Compound & Symmetry & System & Method & Result & experiment \\
\hline
monoclinic FeO(OH)·H₂O & P2₁/c & - & r2SCAN+U+rVV10 & density 3.53 g/cm³; signed distance to the hull of all other phases (positive above) 50 meV atom⁻¹ & density 3120 kg/m³ (monoclinic) \\
orthorhombic TiMoP₂ & Imm2 & - & r2SCAN & density 5.80 g/cm³; signed distance to the hull of all other phases (positive above) 31 meV atom⁻¹; cohesive energy of the solid 5.25 eV atom⁻¹; DOS at EF 0.12 per eV per atom & - \\
triclinic NiScSe & P1̄ & - & r2SCAN+rVV10 & density 5.56 g/cm³; signed distance to the hull of all other phases (positive above) 79 meV atom⁻¹; cohesive energy of the solid 5.15 eV atom⁻¹; DOS at EF 0.53 per eV per atom & - \\
trigonal La₅YGe₄ & P312 & - & r2SCAN & density 6.04 g/cm³; signed distance to the hull of all other phases (positive above) 107 meV atom⁻¹; cohesive energy of the solid 4.75 eV atom⁻¹; DOS at EF 0.60 per eV per atom & - \\
triclinic RhTaMoO₇ & P1 & spin-unpolarized & r2SCAN+rVV10 & density 7.28 g/cm³; cohesive energy of the solid 6.17 eV atom⁻¹ & - \\
orthorhombic Ti₂AsF & Cmcm & - & r2SCAN+rVV10 & density 5.23 g/cm³; signed distance to the hull of all other phases (positive above) 522 meV atom⁻¹; cohesive energy of the solid 4.83 eV atom⁻¹; DOS at EF 0.23 per eV per atom & - \\
orthorhombic Ti₆Ge & Cmcm & - & r2SCAN & density 5.15 g/cm³; signed distance to the hull of all other phases (positive above) 43 meV atom⁻¹; cohesive energy of the solid 4.81 eV atom⁻¹; DOS at EF 0.64 per eV per atom & - \\
orthorhombic Sr₂FeAuS₄ & Pmc2₁ & - & r2SCAN & density 4.82 g/cm³; signed distance to the hull of all other phases (positive above) 66 meV atom⁻¹; cohesive energy of the solid 4.30 eV atom⁻¹ & - \\
triclinic Cs₄Na₂Cu₅AlF₂₄ & P1̄ & - & r2SCAN+U & density 4.21 g/cm³; signed distance to the hull of all other phases (positive above) -26 meV atom⁻¹ & - \\
triclinic OsSb₂O₆ & P1̄ & - & r2SCAN & density 7.74 g/cm³; signed distance to the hull of all other phases (positive above) 25 meV atom⁻¹; cohesive energy of the solid 4.69 eV atom⁻¹ & - \\
monoclinic GeIrF₈ & Pc & - & r2SCAN+rVV10 & density 5.79 g/cm³; signed distance to the hull of all other phases (positive above) 3 meV atom⁻¹; cohesive energy of the solid 3.96 eV atom⁻¹ & - \\
monoclinic Nb₆C & C2/m & - & r2SCAN & density 8.10 g/cm³; signed distance to the hull of all other phases (positive above) 116 meV atom⁻¹; cohesive energy of the solid 6.74 eV atom⁻¹; DOS at EF 0.96 per eV per atom & - \\
hexagonal MnIr₂B & P6̄m2 & - & r2SCAN & density 15.00 g/cm³; signed distance to the hull of all other phases (positive above) 76 meV atom⁻¹; cohesive energy of the solid 6.23 eV atom⁻¹; DOS at EF 0.29 per eV per atom & - \\
Ca3Y2Sb4 & P212121 & - & r2SCAN & density 4.82 g/cm³; signed distance to the hull of all other phases (positive above) 26 meV atom⁻¹; cohesive energy of the solid 4.03 eV atom⁻¹ & - \\
ErZrSbO5 & P2/c & - & r2SCAN+rVV10 & density 6.95 g/cm³; signed distance to the hull of all other phases (positive above) 29 meV atom⁻¹ & - \\
trigonal MgPdCu & P3 & - & r2SCAN & density 7.50 g/cm³; signed distance to the hull of all other phases (positive above) 24 meV atom⁻¹; cohesive energy of the solid 3.69 eV atom⁻¹; DOS at EF 0.34 per eV per atom & - \\